Computed values

- Tl2HgSnTe4 (I-42m), (100) surface, 12.6 Å film: DFT (r2SCAN) E_surf 0.18 J m⁻²
- rhombohedral ordered Mg0.2Cd0.4Hg0.4Te (11-20) (No. 160), film thickness 9.2 Å: PET-MAD-S 1.6 (machine-learned potential) E_surf 0.27 J m⁻²
- tetragonal Al3B2As5 (100) (No. 119), film thickness 7.4 Å: PET-MAD-S 1.6 (machine-learned potential) E_surf 0.85 J m⁻²
- orthorhombic BaMg5Pt2 (010) (No. 71), film thickness 8.2 Å: r2SCAN+SOC E_surf 0.77 J m⁻²
- MgCu2Zn4 (R-3m), (10-11) surface, 10.8 Å film: BEEF-vdW (remark: doubtful: it includes the strain energy of another functional's geometry) E_surf 0.78 J m⁻²
- orthorhombic K2Pd3Te4 (001) (No. 69), film thickness 13.5 Å: PBEsol+SOC E_surf 0.09 J m⁻²
- orthorhombic NaC (010) (No. 71), film thickness 13.5 Å: DFT (PBEsol) E_surf 0.54 J m⁻²
- trigonal Ta2V2CN3 (11-20) (No. 156), film thickness 6.2 Å: HSE12 (remark: doubtful: it includes the strain energy of another functional's geometry) E_surf 1.19 J m⁻²
- trigonal TiNi2Si6 (10-10) (No. 164), film thickness 12.8 Å: DFT (r2SCAN) E_surf 1.50 J m⁻²
- trigonal Sr2Ag6Sn (10-10) (No. 164), film thickness 10.3 Å: DFT (PBEsol) E_surf 0.75 J m⁻²
- MoCu5 (P4/mmm), (110) surface, 9.0 Å film: DFT (PBEsol) E_surf 2.13 J m⁻²
- orthorhombic MoRuAl4 (010) (No. 65), film thickness 8.5 Å: LDA (VWN) (remark: doubtful: it includes the strain energy of another functional's geometry) E_surf 1.14 J m⁻²
- Y5AuTe4 (I4/m), (001) surface, 9.1 Å film: hybrid DFT (HSE06) (remark: doubtful: it includes the strain energy of another functional's geometry) E_surf 0.55 J m⁻²
- NiMoO4 (Cmcm), (110) surface, 4.7 Å film: hybrid DFT (HSE06) E_surf 0.61 J m⁻²
- tetragonal VMn5Ga4 (110) (No. 123), film thickness 8.0 Å: DFT (r2SCAN) (remark: doubtful: it includes the strain energy of another functional's geometry) E_surf 1.11 J m⁻²
- WRu5 (P-62m), (10-10) surface, 8.2 Å film: DFT (r2SCAN) E_surf 3.43 J m⁻²
- monoclinic GdRuO4 (001) (No. 14), film thickness 3.6 Å: DFT (r2SCAN) (remark: not the ground state; doubtful: it includes the strain energy of another functional's geometry) E_surf 1.04 J m⁻²
- Ga3PAs2 (C2221), (110) surface, 10.6 Å film: HISS+SOC (remark: doubtful: it includes the strain energy of another functional's geometry) E_surf 1.28 J m⁻²
- mitrofanovite Pt3Te4 (11-20) (No. 166), film thickness 8.0 Å: PET-MAD-S 1.6 (machine-learned potential) E_surf 0.88 J m⁻²
- monoclinic CrPd2Au6 (001) (No. 12), film thickness 6.1 Å: PET-OMat-S (machine-learned potential) (remark: not the ground state) E_surf 1.06 J m⁻²
- BiSF (P63mc), (11-20) surface, 8.1 Å film: r2SCAN+rVV10 E_surf 0.56 J m⁻²
- monoclinic Ta10W (100) (No. 12), film thickness 5.8 Å: PET-MAD-S 1.6 (machine-learned potential) E_surf 3.04 J m⁻²
- ZrPtGa2 (Pnma), (001) surface, 14.8 Å film: DFT (r2SCAN) E_surf 1.91 J m⁻²
- tetragonal W4Ir5Zn (101) (No. 123), film thickness 11.0 Å: MACE-MPA-0 (machine-learned potential) E_surf 2.84 J m⁻²